We ran LDA + Landauer transport on cobalt at a Σ3 (112)[1-10] symmetrical tilt grain boundary in face-centered cubic rhodium (replacing Rh, 5.65 solute atoms per nm²) (remark: the same calculation in r2SCAN missed its lab check on pure metals' clean boundaries; the functionals differ widely on the added resistance; what a magnetic solute adds depends strongly on the functional; may not be converged) and found that its additional specific resistance due to the solute is 0.018 fΩ m², its area-specific resistance is 0.402 fΩ m², its average probability of electron reflection is 48.1 % and its G/A (Landauer) is 1.195 ×10¹⁵ S/m².
We ran LAK + Landauer transport on Mg segregated to the Σ11 (113)[1-10] symmetric tilt GB in face-centred cubic Al (replacing Al, 2.52 solute atoms per nm²) (remark: the same calculation in r2SCAN missed its lab check on pure metals' clean boundaries; may not be converged) and found that its additional specific resistance due to the solute is 0.038 fΩ m², its area-specific resistance is 0.398 fΩ m², its average probability of electron reflection is 36.0 % and its G/A (Landauer) is 0.9033 ×10¹⁵ S/m².
We ran PBEsol+SOC + Landauer transport on C at the Σ13(510)[001] symmetric tilt GB in bcc W (interstitial solute, areal density 3.91 nm⁻²) (remark: the same calculation in r2SCAN missed its lab check on pure metals' clean boundaries; may not be converged) and found that its additional specific resistance due to the solute is 0.623 fΩ m², its area-specific resistance is 1.57 fΩ m², its average probability of electron reflection is 56.0 % and its G/A (Landauer) is 0.3578 ×10¹⁵ S/m².
When substitutional Cu on the Ni site at the Σ5(210)[001] symmetric tilt grain boundary of CsCl-type NiAl (solute concentration per unit boundary area: 5.45 nm⁻²) is calculated with PBEsol + Landauer transport (remark: the same calculation in r2SCAN missed its lab check on pure metals' clean boundaries; may not be converged), the additional specific resistance due to the solute is 0.085 fΩ m², the area-specific resistance is 0.868 fΩ m², the average probability of electron reflection is 47.0 % and the G/A (Landauer) is 0.5416 ×10¹⁵ S/m².
We ran PBEsol+SOC + Landauer transport on Cu solute at the Σ9 (114)[1-10] STGB in fcc Ir (replacing Ir, 3.19 solute atoms per nm²) (remark: the same calculation in r2SCAN missed its lab check on pure metals' clean boundaries; a lower structure may exist; may not be converged) and found that its additional specific resistance due to the solute is 0.043 fΩ m², its area-specific resistance is 0.628 fΩ m², its average probability of electron reflection is 55.0 % and its G/A (Landauer) is 0.8767 ×10¹⁵ S/m².
When Si at the Σ19 (331) symmetric tilt grain boundary about [1-10] in fcc Cu (replacing Cu, 3.59 solute atoms per nm²) is calculated with r2SCAN + Landauer transport (remark: this method missed its lab check on pure metals' clean boundaries; may not be converged), the additional specific resistance due to the solute is 0.109 fΩ m², the area-specific resistance is 0.364 fΩ m², the average probability of electron reflection is 29.6 % and the G/A (Landauer) is 0.8141 ×10¹⁵ S/m².
When the MnP-type NiSi (011) twin boundary with Mn in place of Si (solute concentration per unit boundary area: 3.01 nm⁻²) is calculated with r2SCAN + Landauer transport (remark: this method missed its lab check on pure metals' clean boundaries; the solute hardly binds there; the solute's site lies off the boundary plane; the solute changed the boundary's structure; what a magnetic solute adds depends strongly on the functional; may not be converged), the additional specific resistance due to the solute is 0.45 fΩ m², the area-specific resistance is 2.28 fΩ m², the average probability of electron reflection is 56.3 % and the G/A (Landauer) is 0.2463 ×10¹⁵ S/m².
We ran PBEsol + Landauer transport on W substituting for Al at the Σ11 (113)[1-10] symmetric tilt grain boundary in L12 Al3Sc (0.9 solute atoms per nm²) (remark: the same calculation in r2SCAN missed its lab check on pure metals' clean boundaries; may not be converged) and found that its additional specific resistance due to the solute is -0.050 fΩ m², its area-specific resistance is 1.66 fΩ m², its average probability of electron reflection is 48.9 % and its G/A (Landauer) is 0.2937 ×10¹⁵ S/m².